Computed values

formula & symmetry & system & method & remark & electron work function [eV] \\
\hline
F6 Hg2 Tl1 W1 & Immm & (001) surface, 9.7 Å thick layer & rev-vdW-DF2 & - & 4.08 \\
O3 V1 Zn1 & Pnma & (100) surface, 10.2 Å thick layer & DFT (r2SCAN) & - & 4.73 \\
Ga2 Sc2 Zr1 & P4/mbm & (101) surface, 12.3 Å thick layer & hybrid DFT (HSE06) & - & 3.43 \\
ordered W$_{0.5}$Mo$_{0.5}$STe & Pm & two-dimensional structure, 2L & DFT (LDA) & doubtful & 5.98 \\
SrPt4Ga2 & P42/mnm & (001) surface, 6.0 Å film & optB88-vdW & - & 4.05 \\
Au2 Bi1 Y2 & P4/mbm & (100) surface, 3.9 Å thick layer & MS-PBEl & - & 4.02 \\
Fe1 Ir2 Pd1 & R$\bar{3}$m & (11$\bar{2}$0) surface, 6.7 Å thick layer & hybrid DFT (HSE06) & doubtful & 4.56 \\
Rh1 Ru2 & P$\bar{3}$m1 & (10$\bar{1}$1) surface, 9.2 Å thick layer & hybrid DFT (HSE06) & - & 4.79 \\
La1 Rh1 Sn2 & Cmcm & (001) surface, 4.6 Å thick layer & rev-vdW-DF2 & - & 3.89 \\
Au4 Pd2 Ti1 & C2/m & (100) surface, 9.0 Å thick layer & mBEEF & - & 5.03 \\
AuF2 & Cmce & sheet, 1 layer & HSE06+D3(BJ) & - & 6.67 \\
As1 Ru1 Se1 & P2$_1$/c & (010) surface, 9.1 Å thick layer & DFT (PBEsol) & - & 4.70 \\
Sc4PtIn3 & P4/mmm & (110) surface, 9.1 Å film & AM05 & - & 3.21 \\
strontium monogermanide & - & (001) thin film, roughly 10 Å in thickness, outermost Sr sites occupied by Ba & hybrid DFT (HSE06) & doubtful: this k-mesh is coarse for a metal & 2.54 \\
MnIr3Al2 & P-3m1 & (10-10) surface, 7.3 Å film & optB88-vdW & - & 4.67 \\
ordered InAs$_{0.2}$Sb$_{0.8}$ & R$\bar{3}$m & (11$\bar{2}$0) surface, 6.3 Å thick layer & DFT (PBEsol) & - & 4.10 \\